DFT results

Calculations on the reaction SiH3(g) + H* → SiH4(g) (abstraction by a radical) at a surface Si atom at a step's edge on Si(001)-(2×1)-H surface with SB steps (unrebonded) (surface cell area 4.73 nm²) with r2SCAN+rVV10 yield a zero-point correction to the transition-state energy (relative to the separated reactants) of 0.00 eV and a zero-point correction to the reaction energy (from the separated reactants to the separated products) of 0.06 eV. Calculations on a C atom (bonded to 2 H, C and In, and to Zn of the surface) of intact adsorbed InEt3 on clean surface of InGaZnO4 in the amorphous phase (0.86 nm⁻² coverage) with HSE06 ΔSCF on r2SCAN+rVV10 geometries (remark: its lab check passed, but had no case like this; one small patch, and a learned potential made the glass; at best metastable, as a reacted form is lower) yield a core-level C 1s binding energy (from the vacuum level of the adsorbate-free surface, calibrated to one measured line) of 289.70 eV. Calculations on the reaction Ru(dmpd)* + H2 → RuH(dmpd)* + H* (with that H on an atom that held the fragment) on amorphous SiO2 with 4.1 OH per nm², carrying the product of O-H* + Ru(dmpd)2 → O-Ru(dmpd)* + Hdmpd (1.45 nm² cell, gas at 10 Pa) with transition-state theory on r2SCAN+rVV10 (remark: not checked against measurements; one patch of a glass that a learned potential made; the precursor's own reaction is doubtful; the slab has a lower form) yield a log10 of the prefactor of the reaction from the adsorbed state in s⁻¹ (250 °C) of 12.9 and a log10 of the rate constant of the reaction from the adsorbed state in s⁻¹ (250 °C) of 6.4. With r2SCAN+rVV10, we obtain for one Li atom on free-standing monolayer 1H-WSe2 with one Se vacancy in the upper face (at the transition state for passing through) (remark: the path crosses beside the opening) a deformation energy of the sheet of 1.93 eV. Calculations on Ni3 Si1 [Pm-3m] with RPBE + defect scattering theory (remark: not checked against measurements; may not be converged with the cell's size) yield a residual resistivity per at.% of excess Si (dilute limit, with Si on Ni's site as the compensating defect) of 53.7 μΩ cm. Calculations on a free pair of neutral oxygen and iridium atoms (ΔE = E_pair − ΣE_atom, lowest electronic state identified) with scalar-relativistic ωB97M-V (remark: not checked against measurements) yield an interaction energy (0.2 Å apart) of 9605.3 eV, an interaction energy (0.25 Å apart) of 5915.7 eV, an interaction energy (0.3 Å apart) of 3832.8 eV, an interaction energy (0.35 Å apart) of 2555.7 eV, an interaction energy (0.4 Å apart) of 1765.4 eV and an interaction energy (0.45 Å apart) of 1258.0 eV. With r2SCAN ΔSCF on HSE06 geometries, we obtain for the mean line of the regular Si atoms inside the amorphous SiO2 in a stack of a-SiO2/a-InGaZnO4 stack (remark: one small model of the interface) a core-level Si 2p binding energy (from the valence band maximum of amorphous InGaZnO4, calibrated to one measured line) of 101.15 eV. With r2SCAN-D4//ωB97X-D3(BJ), we obtain for MoO2S → MoOS + O (gas phase) (remark: not checked against measurements) a bond dissociation energy at 0 K of 6.02 eV. With DD-PBE0 on HSE06 geometries, we obtain for La at the Al position in α-Al2O3 (charge +2, spin 1, about C1 symmetry, nucleus: Al with 6 O at 1.78 to 2.07 Å, 2.0 Å from the atom with the most spin, mean of 2 alike) (remark: the isotropic part lacks core polarization) an isotropic ²⁷Al hyperfine coupling a of -6.89 MHz and an axial ²⁷Al hyperfine coupling b (A∥ = a + 2b) of -0.28 MHz. With TASK, we obtain for the H interstitial at Si3N4/polar Al0.25Ga0.75N interfaces (1.7 Å into the amorphous Si3N4 from interface 1, the metal face, (0001), of Al0.25Ga0.75N against Si3N4, bonded to 1 N at charge +1, bonded to 1 Ga at charge -1) (remark: one site in one model; shallow levels aren't counted; the defect moves or rebonds away from this site) a stable charge with the Fermi level at the VBM of Al0.25Ga0.75N of 1 e and a stable charge with the Fermi level at the CBM of Al0.25Ga0.75N of -1 e. Calculations on the oxidation of the Ge–H bond in the germanium cluster model Ge(GeH3)F2-H by HO2⁻ in water (microsolvated by 3 additional H2O, c(etchant) = 1 mol/L, oxidation in multiple steps) with LC-ωPBE-D3(BJ)/SMD//B3LYP-D4 (remark: this method missed its lab check; the change with temperature is unreliable; ωB97M-V's barriers for Ge and SiGe are far above those from measured etch rates) yield a log10 of the Eyring rate per bond in s⁻¹ (80 °C, 1 mol/L of etchant) of -8.8. Calculations on OH_ads on molybdenum (321) with RPBE//rev-vdW-DF2 (remark: the same calculation in rev-vdW-DF2 missed its lab check) yield a formation energy (against H2O(g) and H2(g)) of -1.45 eV. With ωB97M-V//r2SCAN+rVV10, we obtain for AlMe2Cl adsorbed on fluorinated wurtzite ZnO(0001), with 5.6 bridging F per nm² (coverage 0.92 per nm², reacted: split into AlC2H6 (on F and Zn) and Cl (on Zn), 1 Al-Cl bond opened) (remark: not checked against measurements; the slab has an unscreened polarization field; counts from the monomer, though the vapour can be largely dimers; other products may be lower) a reactive adsorption energy from the gas (negative if exothermic) of -3.42 eV. With r2SCAN on HSE06 geometries, we obtain for Ni at the In position in bixbyite In2O3 [Ia-3] (charge 0, spin 1/2, on the In site with 6 O at a mean 2.18 Å, about Ci symmetry, nucleus: In with 6 O at 2.14 to 2.27 Å, 3.3 Å from the atom with the most spin, mean of 2 alike) (remark: the isotropic part lacks core polarization) an isotropic ¹¹⁵In hyperfine coupling a of -20.3 MHz and an axial ¹¹⁵In hyperfine coupling b (A∥ = a + 2b) of 0.70 MHz. With r2SCAN+rVV10, we obtain for MoOCl4 adsorbed on Ru(0001) with a (2×2) overlayer of 0.25 ML O in hcp hollow sites (1.01 nm² surface unit cell) a change in the cell's dipole moment on adsorption (positive if its positive end points outward) of -0.42 e Å, a change in work function on adsorption of 0.74 eV, a zero-point correction to the adsorption energy of 0.02 eV and a harmonic entropy of adsorption (250 °C, 1 bar) of -193 J/(mol K). Calculations on a free-standing (011) film of 8 cation layers cut from polar orthorhombic (Pca21) ZrO2 (polar axis c, with 3 HCl taken up on each face per 38 Å² cell) with r2SCAN+rVV10 (remark: not checked against measurements; it may have no barrier to the lower form; only metastable) yield an effective coordination number in cation layer 7 (counted from the polarization's positive face) of 6.9 and an effective coordination number in cation layer 8 (counted from the polarization's positive face) of 6.3.